HSE06 gives TiGeO4 (Cmmm) a calculated direct gap E_g^dir of 2.90 eV.
r2SCAN gives Re3H (R-3c) a shear modulus of 237 GPa and an elastic modulus of 590 GPa.